Simulation summary

Q: What does ωB97X-D3(BJ) give for gaseous LaCl2⁺ (singlet, cation of: lanthanum dichloride)?
A: The zero-point energy is 0.055 eV.

Task: estimate the ωB97X-D3(BJ) result for gaseous SbEt⁻ (doublet, anion of: ethylantimony).
Answer: zero-point energy 1.735 eV, lowest normal-mode frequency (harmonic) 226 cm-1 and highest harmonic vibrational frequency 3114 cm-1